Simulation summary

When Fe₃Cr₂SbP₆O₂₄ [P1] is calculated with r2SCAN+U, the 5p orbital population per Sb atom (occupied states) is 1.1, the DOS-weighted average of E − E_VBM over occupied Sb 5p states is -9.53 eV, the 3p orbital population per P atom (occupied states) is 1.0, the DOS-weighted average of E − E_VBM over occupied P 3p states is -7.57 eV, the 2p orbital population per O atom (occupied states) is 5.0 and the DOS-weighted average of E − E_VBM over occupied O 2p states is -5.39 eV.
When RbAgPuS3 [P21/m] is calculated with HSE06, the computed band gap Eg is 0.94 eV.
When Ba₃Zn₂B₃O₉F [Pnma] is calculated with r²SCAN, the electron effective mass mn* (density of states) is 0.52 m₀, the Nc at room temperature is 9.5e+18 cm^-3, the energy distance from the lowest conduction band to the next is 0.24 eV, the effective hole mass is 20 m₀, the DOS effective mass m*_DOS (holes) is 15 m₀ and the effective density of states in the valence band at room temperature is 1.4e+21 cm^-3.
When RuY₅ [C2/m] is calculated with r²SCAN, the stiffness matrix element C11 is 86.1 GPa, the stiffness matrix element C12 is 29.4 GPa, the stiffness matrix element C13 is 24.8 GPa, the stiffness matrix element C22 is 113 GPa, the stiffness matrix element C23 is 30.3 GPa and the stiffness matrix element C33 is 74.6 GPa.
When Cs2UO4 [I4/mmm] is calculated with r²SCAN, the energy spacing of the two uppermost valence bands is 0.29 eV.
We ran r²SCAN on RuPd3Pt4 [I4/mmm] and found that its volume per atom is 15.0 Å3/atom.
We ran r²SCAN on InLa₃ [P6₃/mmc] and found that its mean Bader effective charge QB of La is 0.57 e and its mean Bader effective charge QB of In is -1.72 e.
We ran r2SCAN+rVV10 on Zn3Si4O10(OH)2 [P-1] and found that its DOS effective mass m*_DOS (holes) is 12 m₀, its effective density of states in the valence band at room temperature is 1e+21 cm^-3 and its energy spacing of the two uppermost valence bands is 0.00 eV.
When SrPdPt2Ga4 [R-3m] is calculated with r²SCAN, the ε2 at 3 eV excluding the intraband (Drude) term is 6.2 and the ε2 at 5 eV excluding the intraband (Drude) term is 6.3.
We ran r²SCAN on PuPa₂Ce₃N₆ [C2/m] and found that its volume per atom is 15.9 Å3/atom.
We ran r²SCAN on VNpPaO₆ [P-31c] and found that its magnetization is 0.47 T.
When WK₃Cl₂F₆ [P-3m1] is calculated with r2SCAN+U, the potassium electric field gradient (Vzz) is 1.42 ×10²¹ V/m², the EFG asymmetry parameter η at the K site is 0.75, the K quadrupolar coupling constant CQ (absolute value) is 2.06 MHz, the highest-frequency K NQR line is 1.13 MHz, the tungsten electric field gradient (Vzz) is -26.7 ×10²¹ V/m² and the EFG asymmetry parameter η at the W site is 0.04.
We ran r²SCAN on WCd₂AgO₆ [C2/m] and found that its electron band mass is 3.90 m₀.
We ran r²SCAN on Ga₂Ca₃Sr₂ [C2/m] and found that its computed band gap Eg is 0.00 eV.
When Mo₃SrBa₄O₁₂ [Immm] is calculated with r2SCAN+U shifted to the HSE06 gap, the computed absorption edge offset above Eg is 0.80 eV, the threshold energy for direct absorption of 10 per micrometer is 1.75 eV, the α at 589 nm (direct transitions only) is 9.8 per μm and the ideal solar cell efficiency η (thickness L = 0.5 μm, direct absorption) is 14.1 %.
We ran r2SCAN+rVV10 on Zr₄SrTe₈ [C2/m] and found that its volume per atom is 34.2 Å3/atom.